Relaxed structures from a DFT study of Ti substituting for Hf at the (110) twin boundary in monoclinic HfO2

They can include metastable forms and reference structures, such as a clean host or a free molecule. Learned potentials proposed many of the starting structures, and made any amorphous part.

A periodic cell (Hf107O216Ti), relaxed in r2SCAN:
324
Lattice="9.7484 7.2311 0 -6.1364 7.2311 0 0 0 32.7046" pbc="T T T"
O 0.759 4.554 1.128
O 6.054 4.554 1.129
O 5.213 11.785 1.128
Hf 1.781 2.842 1.375
Hf 0.94 10.074 1.38
Hf 6.234 10.074 1.379
O -1.849 4.21 1.508
O 3.446 4.211 1.506
Hf -4.155 6.548 1.48
Hf 1.139 6.548 1.481
Hf 6.433 6.548 1.48
O -2.594 8.107 1.532
O 2.701 8.106 1.533
O 7.995 8.106 1.532
O 2.605 11.44 1.51
O 0.884 0.996 1.781
O 0.043 8.229 1.784
O 5.338 8.229 1.784
O -2.991 6.153 3.149
O 2.304 6.154 3.15
O 7.598 6.153 3.149
O -0.327 6.083 3.169
O 4.967 6.082 3.169
O 4.126 13.312 3.169
Hf -1.499 7.852 3.31
Hf 3.795 7.852 3.312
Hf 9.091 7.851 3.309
O 2.075 3.101 3.359
O 1.231 10.332 3.365
O 6.526 10.333 3.364
Hf -1.589 4.423 3.556
Hf 3.709 4.422 3.554
Hf 2.865 11.652 3.559
O -0.573 2.665 3.681
O -1.415 9.896 3.688
O 3.88 9.896 3.687
O 0.98 0.874 4.675
O 0.137 8.104 4.681
O 5.433 8.104 4.68
Hf -4.198 6.34 4.901
Hf 1.098 6.341 4.902
Hf 6.393 6.34 4.901
Hf 1.043 2.883 5.09
O -2.485 7.595 5.141
O 2.808 7.601 5.144
O 8.105 7.597 5.141
Hf 0.203 10.112 5.105
Hf 5.497 10.113 5.101
O -2.806 4.611 5.336
O -0.168 4.636 5.294
O 2.491 4.613 5.332
O 5.13 4.636 5.296
O 1.648 11.842 5.338
O 4.285 11.866 5.299
O 2.315 2.459 6.741
O -0.339 2.408 6.781
O -1.181 9.642 6.792
O 4.114 9.639 6.792
O 1.467 9.693 6.762
O 6.764 9.691 6.756
O -4.16 6.727 6.918
O 1.139 6.725 6.92
O 6.432 6.725 6.917
Hf -1.553 4.175 7.004
Hf 3.747 4.177 7.001
Hf 2.897 11.403 7.011
Hf -2.445 7.964 7.16
Hf 2.844 7.967 7.165
Hf 8.139 7.965 7.159
O -1.515 6.181 7.453
O 3.784 6.185 7.453
O 2.932 13.41 7.458
O 0.164 4.422 8.247
O 5.462 4.426 8.256
O 4.616 11.655 8.252
Hf 1.098 2.632 8.5
Hf 0.251 9.869 8.549
Hf 5.542 9.867 8.536
Hf -5.1 6.43 8.701
Hf 0.198 6.429 8.705
Hf 5.491 6.431 8.702
O -2.494 3.876 8.795
O 2.811 3.876 8.785
O 1.97 11.096 8.809
O -0.179 0.965 8.916
O -1.016 8.195 8.922
O 4.274 8.197 8.931
O -3.667 8.145 8.951
O 1.628 8.146 8.961
O 6.918 8.142 8.954
O -3.848 5.988 10.371
O -1.192 5.96 10.409
O 1.455 5.995 10.379
O 4.107 5.96 10.42
O 6.745 5.99 10.38
O 3.259 13.177 10.416
O 1.128 3.031 10.514
Hf -2.401 7.723 10.606
Hf 2.892 7.718 10.613
Hf 8.179 7.698 10.597
O 0.273 10.254 10.573
O 5.56 10.255 10.561
Hf -2.478 4.283 10.803
Hf 2.85 4.271 10.805
Hf 1.987 11.492 10.824
O -1.532 2.49 11.036
O -2.356 9.725 11.055
O 2.934 9.722 11.086
O 0.088 0.716 11.938
O -0.758 7.944 11.977
O 4.533 7.946 11.99
Hf -5.071 6.175 12.158
Hf 0.231 6.18 12.157
Hf 5.52 6.175 12.162
Hf 0.152 2.754 12.258
O -3.407 7.462 12.358
O 1.884 7.49 12.371
O 7.182 7.485 12.365
Hf -0.686 9.97 12.405
Hf 4.613 9.979 12.381
O -1.037 4.503 12.52
O -3.675 4.446 12.581
O 1.629 4.437 12.564
O 4.265 4.513 12.556
O 0.787 11.684 12.595
O 3.415 11.745 12.568
O -1.214 2.352 14.007
O 1.308 2.368 13.994
O -2.188 9.576 13.956
O 0.496 9.637 14.133
O 3.185 9.621 14.082
O 5.829 9.607 14.09
Hf -2.449 4.034 14.235
O -4.896 6.436 14.201
O 0.406 6.422 14.193
O 5.693 6.423 14.2
Hf 2.83 4.035 14.254
Hf 1.975 11.291 14.266
Hf -3.206 7.76 14.351
Hf 2.075 7.791 14.36
Hf 7.353 7.787 14.356
O -2.206 6.017 14.577
O 3.064 6.03 14.598
O 2.243 13.31 14.626
Ti 0.251 2.511 15.551
O -0.783 4.107 15.855
O 1.768 3.724 16.027
O 4.388 4.177 15.969
Hf -0.596 6.302 16.022
Hf 4.691 6.296 16.037
O -1.743 8.041 15.988
O 0.9 8.01 16.045
O 3.558 8.037 16.039
O 6.2 8.009 16.041
O -4.423 8.102 16.008
O 8.883 8.198 16.019
Hf 4.779 9.758 16.036
O 6.338 11.142 16.036
Hf 3.859 13.631 16.041
O 0.971 11.233 16.065
O 3.602 11.476 16.055
Hf -0.498 9.74 16.162
O -2.203 5.997 17.415
O 3.037 5.981 17.432
O 2.255 13.34 17.47
Hf -3.243 7.812 17.697
Hf 2.089 7.751 17.711
Hf 7.357 7.826 17.737
Hf 2.788 3.961 17.825
O -4.875 6.419 17.848
Hf 2.01 11.31 17.832
Hf -2.491 4.031 17.88
O 0.379 6.416 17.857
O 5.666 6.412 17.87
O -2 9.603 17.925
O 0.553 9.618 17.997
O 3.173 9.605 18
O 5.767 9.606 17.965
O -1.336 2.359 18.157
O 1.579 2.254 18.26
O -3.701 4.408 19.498
O -1.068 4.508 19.531
O 1.583 4.477 19.474
O 4.228 4.473 19.507
O 0.768 11.68 19.486
O 3.404 11.737 19.511
Hf 0.154 2.714 19.666
O -3.361 7.362 19.677
O 1.867 7.453 19.69
O 7.134 7.467 19.712
Hf -0.69 9.96 19.701
Hf 4.575 9.95 19.689
Hf -5.083 6.167 19.897
Hf 0.194 6.156 19.897
Hf 5.482 6.154 19.899
O 0.069 0.685 20.122
O -0.763 7.943 20.111
O 4.493 7.926 20.086
O -1.547 2.474 21.039
O -2.414 9.693 20.957
O 2.879 9.708 20.979
Hf 2.784 4.243 21.238
Hf -2.492 4.238 21.267
Hf 1.952 11.49 21.263
Hf -2.445 7.694 21.449
O 1.07 3.022 21.509
Hf 2.84 7.697 21.453
Hf 8.143 7.706 21.46
O 5.518 10.235 21.513
O 0.217 10.262 21.517
O 4.052 5.935 21.639
O -1.238 5.939 21.66
O -3.898 5.969 21.697
O 1.404 5.978 21.694
O 6.694 5.971 21.697
O 3.212 13.163 21.657
O -3.733 8.125 23.096
O 1.558 8.132 23.1
O 6.854 8.125 23.108
O -1.084 8.184 23.142
O 4.207 8.179 23.138
O -0.24 0.945 23.152
O -2.553 3.848 23.28
O 2.76 3.835 23.258
O 1.909 11.068 23.271
Hf -5.169 6.406 23.351
Hf 0.126 6.41 23.35
Hf 5.421 6.408 23.351
Hf 1.024 2.624 23.517
Hf 0.181 9.853 23.534
Hf 5.474 9.851 23.53
O 0.101 4.409 23.83
O 5.396 4.41 23.834
O 4.549 11.636 23.831
O -1.605 6.163 24.598
O 3.682 6.159 24.589
O 2.843 13.389 24.599
Hf -2.534 7.949 24.877
Hf 2.761 7.949 24.88
Hf 8.058 7.949 24.883
Hf -1.635 4.159 25.07
Hf 3.656 4.158 25.061
O -4.257 6.725 25.149
Hf 2.818 11.389 25.068
O 1.036 6.729 25.15
O 6.327 6.727 25.152
O -0.427 2.389 25.281
O 2.224 2.442 25.311
O -1.266 9.619 25.279
O 4.028 9.615 25.28
O 1.383 9.672 25.32
O 6.678 9.67 25.321
O -2.911 4.593 26.731
O 2.383 4.592 26.727
O 1.541 11.824 26.732
O -0.267 4.631 26.776
O 5.025 4.631 26.774
O 4.186 11.861 26.775
O -2.58 7.557 26.9
O 2.718 7.553 26.9
O 8.01 7.553 26.902
Hf 0.944 2.87 26.959
Hf 0.102 10.103 26.965
Hf 5.398 10.101 26.964
Hf -4.302 6.316 27.159
Hf 0.992 6.316 27.159
Hf 6.286 6.315 27.16
O 0.895 0.863 27.432
O 0.055 8.094 27.434
O 5.35 8.094 27.437
O -0.723 2.638 28.312
O -1.565 9.869 28.313
O 3.729 9.868 28.313
Hf -1.706 4.404 28.527
Hf 3.587 4.405 28.523
Hf 2.747 11.636 28.527
O 1.925 3.108 28.726
Hf -1.654 7.844 28.701
Hf 3.642 7.844 28.703
Hf 8.937 7.845 28.703
O 1.083 10.339 28.729
O 6.379 10.339 28.729
O -3.113 6.134 28.93
O -0.46 6.083 28.901
O 2.181 6.134 28.929
O 4.835 6.081 28.901
O 7.477 6.134 28.931
O 3.994 13.313 28.9
O 0.565 0.987 30.424
O -2.897 8.221 30.4
O -0.277 8.219 30.425
O 2.397 8.221 30.401
O 5.018 8.218 30.425
O 7.693 8.222 30.401
O -1.881 4.152 30.559
O 3.414 4.151 30.557
Hf -4.349 6.525 30.588
Hf 0.946 6.526 30.588
Hf 6.241 6.526 30.588
O 2.572 11.382 30.56
Hf 1.74 2.795 30.719
Hf 0.898 10.026 30.723
Hf 6.193 10.026 30.722
O 0.721 4.524 30.93
O 6.016 4.524 30.932
O 5.174 11.755 30.931
Hf -1.798 8.058 32.235
Hf 3.496 8.058 32.237
Hf 8.792 8.058 32.236
O -0.576 6.387 32.347
O 4.719 6.387 32.348
O -3.277 6.591 32.322
O 2.017 6.591 32.323
O 7.313 6.591 32.323
O 3.877 13.617 32.347
O 0.286 2.515 32.432
O 2.93 2.562 32.392
Hf -0.86 4.267 32.398
Hf 4.435 4.266 32.397
O -0.556 9.746 32.434
O 4.739 9.746 32.434
O 2.089 9.793 32.395
O 7.384 9.793 32.395
Hf 3.593 11.497 32.399

A periodic cell (Hf107O216Ti), relaxed in r2SCAN:
324
Lattice="9.7484 7.2311 0 -6.1364 7.2311 0 0 0 32.7046" pbc="T T T"
Hf 1.788 3.074 0.041
Hf 0.947 10.305 0.042
Hf 6.242 10.305 0.041
O -1.856 4.465 0.127
O 3.439 4.464 0.127
O -2.319 8.118 0.146
O 2.976 8.12 0.146
O 8.271 8.119 0.145
O 2.598 11.694 0.128
Hf -3.954 6.701 0.205
Hf 1.34 6.702 0.205
Hf 6.635 6.702 0.204
O 1.13 1.152 0.486
O 0.289 8.384 0.487
O 5.584 8.383 0.487
O 5.142 6.25 1.846
O -0.153 6.25 1.845
O 4.301 13.481 1.846
O -2.813 6.317 1.865
O 2.482 6.317 1.865
O 7.776 6.316 1.864
Hf -0.468 0.785 1.958
O 2.26 3.252 2.011
Hf -1.311 8.016 1.961
Hf 3.985 8.016 1.959
O 1.418 10.484 2.013
O 6.713 10.483 2.011
O -0.358 2.853 2.245
Hf -1.424 4.586 2.184
Hf 3.87 4.585 2.185
O -1.2 10.084 2.248
O 4.095 10.084 2.248
Hf 3.029 11.818 2.186
O 1.142 1.043 3.361
O 0.301 8.274 3.361
O 5.595 8.275 3.362
Hf -4.021 6.52 3.586
Hf 1.273 6.519 3.585
Hf 6.568 6.518 3.584
Hf 1.234 3.053 3.75
O -2.319 7.804 3.797
O 2.977 7.805 3.796
O 8.272 7.804 3.795
Hf 0.393 10.284 3.753
Hf 5.687 10.285 3.75
O 0.021 4.79 3.942
O 5.317 4.789 3.944
O 4.475 12.021 3.945
O -2.61 4.771 3.98
O 2.685 4.771 3.98
O 1.845 12.004 3.983
O -0.148 2.587 5.435
O 2.502 2.635 5.401
O -0.988 9.815 5.442
O 4.306 9.82 5.441
O 1.66 9.868 5.404
O 6.955 9.868 5.403
O -3.948 6.887 5.591
O 1.348 6.889 5.589
O 6.644 6.888 5.588
Hf -1.353 4.354 5.652
Hf 3.942 4.352 5.653
Hf 3.099 11.585 5.657
Hf -2.251 8.143 5.822
Hf 3.044 8.144 5.816
Hf 8.341 8.144 5.815
O -1.305 6.363 6.088
O 3.988 6.361 6.092
O 3.149 13.595 6.093
O 0.364 4.601 6.897
O 5.661 4.601 6.898
O 4.817 11.835 6.908
Hf 1.294 2.813 7.17
Hf 0.449 10.042 7.179
Hf 5.746 10.044 7.171
O 3.016 4.043 7.443
O -2.287 4.056 7.443
Hf -4.9 6.611 7.37
Hf 0.394 6.607 7.366
Hf 5.692 6.605 7.364
O 2.169 11.276 7.447
O 0.023 1.143 7.567
O -3.467 8.324 7.615
O 1.825 8.329 7.61
O 7.123 8.328 7.61
O -0.828 8.37 7.582
O 4.477 8.372 7.57
O 1.669 6.168 9.009
O 6.96 6.166 9.016
O -0.984 6.118 9.063
O 4.315 6.119 9.069
O -3.628 6.199 9.053
O 3.471 13.357 9.062
O 1.321 3.216 9.18
O 0.473 10.447 9.192
O 5.774 10.451 9.185
Hf -2.197 7.893 9.28
Hf 3.099 7.888 9.258
Hf 8.393 7.89 9.257
Hf -2.25 4.449 9.456
Hf 3.044 4.45 9.456
Hf 2.2 11.682 9.458
O -1.325 2.666 9.725
O -2.176 9.887 9.733
O 3.131 9.895 9.728
O -0.5 8.125 10.535
O 0.341 0.902 10.555
O 4.787 8.127 10.56
Hf 0.452 6.347 10.807
Hf 5.741 6.341 10.809
Hf -4.843 6.36 10.818
Hf 0.398 2.92 10.974
O 2.132 7.62 11.025
O 7.423 7.622 11.023
Hf -0.458 10.127 10.988
Hf 4.845 10.143 10.973
O -3.144 7.642 11.117
O -3.454 4.634 11.223
O 1.84 4.637 11.209
O -0.816 4.683 11.201
O 4.487 4.656 11.203
O 0.999 11.858 11.223
O 3.654 11.913 11.191
O 1.613 2.544 12.644
O -1.002 2.489 12.679
O -1.863 9.643 12.701
O 0.796 9.729 12.651
O 3.468 9.719 12.687
O 6.102 9.743 12.652
O -4.694 6.674 12.835
O 0.531 6.666 12.829
O 5.853 6.65 12.834
Hf -2.204 4.205 12.869
Hf 3.089 4.159 12.873
Hf 2.254 11.443 12.876
Ti -3.061 7.85 13.005
Hf 2.246 7.952 13.025
Hf 7.542 7.965 13.022
O 3.224 6.206 13.237
O -2.115 6.294 13.231
O 2.42 13.463 13.214
Hf 0.494 2.686 14.426
O -0.65 4.409 14.412
O 4.644 4.372 14.44
Hf -0.378 9.892 14.439
O 3.816 11.628 14.444
Hf 4.933 9.914 14.451
O -3.259 4.088 14.594
O 2.031 4.083 14.608
O -4.202 8.183 14.638
O 1.191 11.304 14.592
O -0.759 1.009 14.748
Hf -0.467 6.497 14.676
Hf 4.822 6.462 14.652
O 1.046 8.181 14.727
O 6.341 8.19 14.721
Hf 4 13.717 14.652
O -1.606 8.232 14.786
O 3.684 8.232 14.752
O -2.081 6.134 16.117
O 3.222 6.133 16.126
O 2.379 13.368 16.107
Hf -3.115 7.845 16.348
Hf 2.186 7.824 16.391
Hf 7.479 7.823 16.384
O 1.046 2.707 16.488
Hf -2.648 4.193 16.54
Hf 2.65 4.184 16.541
O 0.529 6.435 16.476
O 5.827 6.428 16.468
O -4.77 6.465 16.459
O 0.181 9.982 16.495
O 5.477 9.986 16.492
Hf 1.798 11.422 16.534
O -1.584 2.513 16.805
O -2.423 9.743 16.823
O 2.864 9.744 16.809
O -3.795 4.581 18.192
O -1.159 4.638 18.18
O 1.497 4.567 18.189
O 4.135 4.641 18.188
O 0.66 11.809 18.197
O 3.296 11.876 18.179
Hf 0.001 2.869 18.289
O -3.569 7.64 18.338
O 7.006 7.648 18.35
Hf -0.84 10.106 18.299
Hf 4.448 10.109 18.297
O 1.713 7.642 18.355
Hf -5.183 6.313 18.52
Hf 0.102 6.305 18.532
Hf 5.398 6.307 18.523
O -0.12 0.807 18.589
O -0.949 8.042 18.607
O 4.331 8.04 18.585
O -1.619 2.618 19.69
O -2.462 9.85 19.697
O 2.833 9.851 19.694
Hf -2.591 4.372 19.919
Hf 2.702 4.371 19.92
Hf 1.863 11.607 19.92
O 0.996 3.089 20.13
Hf -2.557 7.84 20.082
Hf 2.74 7.84 20.091
Hf 8.034 7.84 20.09
O 0.158 10.326 20.135
O 5.451 10.322 20.129
O -4.007 6.122 20.315
O -1.344 6.097 20.28
O 1.288 6.116 20.319
O 3.95 6.103 20.281
O 6.583 6.122 20.317
O 3.111 13.334 20.28
O -3.827 8.256 21.738
O 1.468 8.255 21.739
O 6.763 8.257 21.739
O -0.337 1.076 21.774
O -1.177 8.305 21.776
O 4.118 8.307 21.774
O -2.671 4.001 21.922
O 2.623 4.002 21.923
O 1.782 11.234 21.925
Hf -5.266 6.54 21.988
Hf 0.027 6.539 21.991
Hf 5.323 6.539 21.99
Hf 0.923 2.749 22.152
Hf 0.082 9.981 22.154
Hf 5.377 9.982 22.153
O -0.02 4.53 22.43
O 5.275 4.531 22.43
O 4.435 11.762 22.429
O -1.694 6.29 23.235
O 3.6 6.292 23.234
O 2.76 13.523 23.234
Hf -2.622 8.08 23.508
Hf 2.673 8.08 23.511
Hf 7.968 8.079 23.51
Hf -1.725 4.286 23.703
Hf 3.569 4.286 23.703
Hf 2.728 11.518 23.703
O -4.344 6.848 23.782
O 0.95 6.848 23.783
O 6.246 6.848 23.783
O -0.512 2.518 23.906
O 2.137 2.566 23.947
O -1.353 9.751 23.906
O 1.295 9.797 23.948
O 3.942 9.751 23.906
O 6.59 9.797 23.947
O -2.997 4.722 25.357
O 2.297 4.722 25.357
O -0.35 4.768 25.401
O 4.945 4.768 25.401
O 1.456 11.954 25.357
O 4.104 11.999 25.401
O -2.654 7.674 25.523
O 2.641 7.673 25.524
O 7.936 7.674 25.524
Hf 0.864 3.001 25.597
Hf 0.023 10.233 25.598
Hf 5.318 10.233 25.598
Hf -4.376 6.44 25.793
Hf 0.918 6.44 25.794
Hf 6.213 6.44 25.794
O 0.831 0.996 26.069
O -0.01 8.227 26.07
O 5.284 8.227 26.069
O -0.832 2.759 26.889
O -1.673 9.99 26.889
O 3.622 9.99 26.889
Hf -1.783 4.538 27.15
Hf 3.512 4.538 27.15
Hf 2.671 11.769 27.15
Hf -1.73 7.978 27.314
Hf 3.565 7.979 27.315
Hf 8.86 7.978 27.315
O 1.822 3.274 27.374
O 0.98 10.505 27.374
O 6.275 10.505 27.374
O -0.526 6.213 27.532
O 4.768 6.214 27.533
O 3.927 13.445 27.532
O -3.173 6.262 27.564
O 2.121 6.262 27.565
O 7.416 6.262 27.565
O 0.483 1.173 29.032
O -2.987 8.388 28.993
O -0.358 8.404 29.032
O 2.308 8.389 28.993
O 4.937 8.404 29.032
O 7.603 8.388 28.993
O -1.873 4.216 29.176
O 3.422 4.216 29.176
Hf -4.439 6.675 29.216
Hf 0.856 6.675 29.216
Hf 6.151 6.675 29.216
O 2.581 11.447 29.176
Hf 1.726 2.915 29.373
Hf 0.884 10.146 29.374
Hf 6.179 10.146 29.374
O 0.742 4.664 29.596
O 6.036 4.664 29.596
O 5.195 11.895 29.596
O -0.718 6.487 30.772
O 4.577 6.487 30.773
Hf -1.816 8.206 30.793
Hf 3.479 8.206 30.793
Hf 8.774 8.206 30.792
O 3.735 13.717 30.772
Hf -0.859 4.407 31.01
Hf 4.436 4.407 31.01
O -3.401 6.848 30.954
O 1.893 6.848 30.954
O 7.189 6.847 30.954
Hf 3.594 11.638 31.01
O 0.295 2.643 31.114
O 2.931 2.705 31.084
O -0.547 9.874 31.114
O 2.089 9.936 31.084
O 4.748 9.874 31.114
O 7.384 9.936 31.084
O 0.748 4.761 32.474
O 6.043 4.761 32.474
O 5.202 11.992 32.474

A periodic cell (Hf107O216Ti), relaxed in r2SCAN:
324
Lattice="9.7484 7.2311 0 -6.1364 7.2311 0 0 0 32.7046" pbc="T T T"
O -1.836 4.456 0
O 3.461 4.454 0.002
O -2.269 8.083 0.018
O 3.025 8.083 0.018
O 8.321 8.083 0.018
O 2.618 11.686 0
Hf -3.911 6.678 0.089
Hf 1.384 6.678 0.089
Hf 6.679 6.678 0.088
O 1.179 1.131 0.367
O 0.337 8.361 0.367
O 5.631 8.361 0.365
O -0.11 6.232 1.725
O 5.185 6.231 1.724
O -2.77 6.298 1.749
O 2.525 6.296 1.749
O 7.82 6.297 1.748
O 4.344 13.463 1.724
Hf -0.425 0.767 1.837
Hf -1.267 7.998 1.837
Hf 4.029 7.997 1.836
O 2.307 3.228 1.891
O 1.465 10.46 1.89
O 6.761 10.459 1.887
O -0.308 2.838 2.11
Hf -1.382 4.567 2.059
Hf 3.912 4.567 2.065
O -1.15 10.068 2.109
O 4.145 10.069 2.107
Hf 3.07 11.798 2.06
O 1.182 1.025 3.242
O 0.34 8.255 3.242
O 5.635 8.256 3.239
Hf -3.979 6.502 3.466
Hf 1.316 6.501 3.466
Hf 6.61 6.501 3.465
Hf 1.28 3.035 3.633
Hf 0.436 10.266 3.631
Hf 5.732 10.266 3.627
O -2.278 7.794 3.673
O 3.018 7.792 3.671
O 8.313 7.792 3.671
O 0.066 4.77 3.818
O 5.36 4.769 3.819
O 4.519 12.001 3.817
O 2.73 4.75 3.861
O -2.564 4.752 3.855
O 1.889 11.981 3.857
O -0.101 2.572 5.315
O 2.544 2.622 5.29
O -0.946 9.801 5.317
O 1.703 9.847 5.283
O 4.35 9.801 5.31
O 7 9.85 5.276
Hf -1.307 4.335 5.529
Hf 3.982 4.334 5.544
O -3.897 6.867 5.468
O 1.397 6.865 5.468
O 6.692 6.869 5.465
Hf 3.144 11.566 5.532
Hf -2.202 8.125 5.697
Hf 3.09 8.126 5.693
Hf 8.389 8.128 5.693
O -1.254 6.345 5.965
O 4.037 6.346 5.964
O 3.194 13.577 5.964
O 0.411 4.583 6.781
O 5.708 4.584 6.774
O 4.863 11.815 6.774
Hf 5.792 10.027 7.046
Hf 1.347 2.803 7.065
Hf 0.494 10.026 7.055
Hf -4.854 6.59 7.244
Hf 0.444 6.585 7.248
Hf 5.737 6.59 7.241
O -2.235 4.03 7.317
O 3.065 4.032 7.34
O 2.217 11.256 7.323
O 0.072 1.129 7.447
O -0.771 8.353 7.447
O 4.521 8.358 7.442
O -3.421 8.311 7.49
O 1.872 8.3 7.491
O 7.169 8.31 7.484
O -0.935 6.11 8.939
O 1.708 6.139 8.918
O 4.357 6.11 8.934
O 7.004 6.149 8.892
O -3.583 6.151 8.892
O 3.515 13.335 8.935
O 1.373 3.221 9.085
Hf -2.151 7.871 9.139
Hf 3.145 7.872 9.136
Hf 8.438 7.874 9.136
O 0.521 10.429 9.069
O 5.823 10.431 9.058
Hf -2.2 4.431 9.328
Hf 2.243 11.665 9.333
Hf 3.097 4.437 9.378
O -1.275 2.648 9.603
O -2.113 9.876 9.598
O 3.175 9.878 9.601
O 0.381 0.881 10.419
O 4.835 8.117 10.424
O -0.471 8.112 10.456
Hf -4.801 6.336 10.684
Hf 0.491 6.341 10.692
Hf 5.779 6.332 10.68
Hf 4.89 10.128 10.845
Hf 0.45 2.89 10.864
O -3.119 7.606 10.905
O 2.188 7.598 10.912
O 7.473 7.601 10.905
Hf -0.427 10.145 10.861
O -3.409 4.615 11.093
O -0.749 4.662 11.064
O 4.526 4.674 11.067
O 1.034 11.844 11.104
O 3.687 11.892 11.067
O 1.93 4.583 11.194
O 1.665 2.422 12.513
O 0.831 9.7 12.527
O 6.135 9.717 12.522
O -0.953 2.475 12.557
O 3.502 9.698 12.558
O -1.846 9.801 12.574
Hf -2.153 4.219 12.744
O -4.713 6.656 12.709
O 0.586 6.664 12.71
O 5.862 6.664 12.704
Hf 2.297 11.429 12.746
Ti 3.129 4.244 12.784
Hf 2.274 7.942 12.905
Hf -3.033 8.003 12.899
Hf 7.566 7.962 12.901
O 3.243 6.116 13.096
O -2.04 6.226 13.116
O 2.415 13.441 13.122
Hf 0.517 2.66 14.275
O -0.556 4.399 14.271
O 4.687 4.389 14.318
Hf -0.347 9.916 14.311
Hf 4.968 9.89 14.313
O 3.864 11.61 14.303
O 2.162 4.009 14.373
O -3.195 4.029 14.474
Hf 4.864 6.439 14.527
Hf -0.439 6.473 14.523
O 1.235 11.284 14.469
Hf 4.021 13.694 14.53
O -0.742 1.001 14.63
O -4.228 8.17 14.624
O -1.593 8.24 14.616
O 1.069 8.176 14.61
O 3.703 8.195 14.598
O 6.366 8.171 14.611
O -2.033 6.11 15.992
O 3.241 6.112 15.977
O 2.415 13.349 16.002
O 1.011 2.82 16.32
O -4.719 6.384 16.344
O 0.564 6.402 16.342
O 5.858 6.397 16.342
Hf -3.077 7.788 16.268
Hf 2.206 7.801 16.265
Hf 7.507 7.802 16.269
Hf -2.646 4.175 16.427
Hf 2.665 4.175 16.39
O 0.173 9.991 16.363
O 5.473 9.98 16.366
Hf 1.811 11.408 16.418
O -1.59 2.495 16.7
O -2.44 9.72 16.695
O 2.867 9.723 16.68
O 4.146 4.617 18.045
O -3.784 4.553 18.087
O -1.147 4.619 18.06
O 1.524 4.557 18.066
O 0.671 11.788 18.081
O 3.305 11.844 18.062
Hf 0.012 2.86 18.158
O -3.587 7.639 18.229
O 1.708 7.642 18.229
O 7.003 7.639 18.231
Hf -0.835 10.083 18.172
Hf 4.46 10.081 18.175
O -0.121 0.785 18.427
Hf -5.18 6.284 18.396
Hf 0.119 6.284 18.394
Hf 5.412 6.282 18.399
O -0.968 8.008 18.436
O 4.327 8.008 18.438
O -1.593 2.6 19.574
O -2.441 9.827 19.575
O 2.851 9.826 19.576
Hf -2.576 4.348 19.802
Hf 2.717 4.348 19.789
Hf 1.875 11.581 19.799
O 1.016 3.061 19.996
Hf -2.545 7.816 19.963
Hf 2.75 7.815 19.963
Hf 8.047 7.823 19.962
O 0.174 10.289 20.004
O 5.472 10.283 20.005
O 3.966 6.079 20.147
O 3.123 13.318 20.147
O -3.995 6.099 20.19
O -1.331 6.082 20.152
O 1.301 6.098 20.188
O 6.596 6.099 20.192
O -0.319 1.051 21.645
O -3.811 8.233 21.613
O 1.483 8.231 21.614
O 6.78 8.233 21.613
O -1.163 8.281 21.646
O 4.133 8.279 21.646
O -2.663 3.983 21.803
O 2.633 3.983 21.796
O 1.791 11.214 21.801
Hf -5.252 6.516 21.865
Hf 0.043 6.515 21.864
Hf 5.339 6.514 21.865
Hf 0.939 2.727 22.023
Hf 0.096 9.956 22.029
Hf 5.391 9.955 22.03
O -0.01 4.505 22.295
O 5.287 4.505 22.297
O 4.444 11.736 22.294
O -1.677 6.267 23.109
O 3.617 6.266 23.108
O 2.776 13.498 23.108
Hf -2.606 8.055 23.385
Hf 2.689 8.054 23.385
Hf 7.985 8.055 23.385
Hf -1.709 4.261 23.58
Hf 3.584 4.261 23.576
Hf 2.744 11.492 23.578
O -4.327 6.821 23.656
O 0.968 6.821 23.656
O 6.263 6.822 23.656
O -0.494 2.495 23.777
O 2.153 2.542 23.819
O -1.336 9.725 23.778
O 3.959 9.725 23.778
O 1.312 9.772 23.822
O 6.607 9.771 23.823
O -2.979 4.697 25.231
O 2.315 4.697 25.23
O 1.474 11.929 25.23
O -0.332 4.743 25.273
O 4.963 4.743 25.273
O 4.122 11.974 25.273
O -2.636 7.649 25.397
O 2.659 7.648 25.397
O 7.954 7.648 25.397
Hf 0.883 2.977 25.473
Hf 0.04 10.208 25.474
Hf 5.336 10.208 25.475
Hf -4.358 6.414 25.669
Hf 0.937 6.414 25.669
Hf 6.232 6.414 25.669
O 0.85 0.971 25.942
O 0.009 8.202 25.943
O 5.304 8.202 25.943
O -0.816 2.733 26.757
O -1.658 9.964 26.758
O 3.637 9.964 26.758
Hf -1.764 4.513 27.026
Hf 3.531 4.513 27.025
Hf 2.689 11.744 27.025
O 1.837 3.253 27.25
Hf -1.711 7.954 27.19
Hf 3.584 7.953 27.19
Hf 8.879 7.954 27.189
O 0.995 10.485 27.25
O 6.291 10.485 27.25
O -3.153 6.237 27.439
O -0.506 6.188 27.405
O 2.142 6.237 27.439
O 4.789 6.188 27.405
O 7.437 6.237 27.439
O 3.947 13.419 27.405
O 0.503 1.153 28.903
O -2.967 8.367 28.865
O -0.338 8.384 28.903
O 2.328 8.367 28.865
O 4.957 8.384 28.903
O 7.622 8.367 28.865
O -1.846 4.184 29.049
O 3.449 4.184 29.049
O 2.608 11.415 29.049
Hf -4.42 6.652 29.092
Hf 0.875 6.652 29.092
Hf 6.17 6.651 29.092
Hf 1.749 2.89 29.252
Hf 0.907 10.121 29.252
Hf 6.202 10.12 29.252
O 0.77 4.641 29.475
O 6.065 4.641 29.476
O 5.223 11.873 29.475
O -0.709 6.458 30.625
O 4.586 6.458 30.625
O 3.744 13.689 30.625
Hf -1.793 8.184 30.665
Hf 3.502 8.183 30.665
Hf 8.797 8.184 30.665
O -3.391 6.838 30.831
O 1.904 6.837 30.831
O 7.2 6.838 30.831
Hf -0.835 4.383 30.885
Hf 4.46 4.383 30.886
Hf 3.618 11.615 30.885
O 0.32 2.618 30.992
O 2.955 2.683 30.966
O -0.521 9.849 30.992
O 4.773 9.85 30.991
O 2.114 9.914 30.966
O 7.409 9.914 30.965
O 6.065 4.744 32.349
O 5.223 11.975 32.349
O 0.769 4.744 32.35
Hf 1.814 3.059 32.629
Hf 0.972 10.29 32.628
Hf 6.266 10.29 32.627
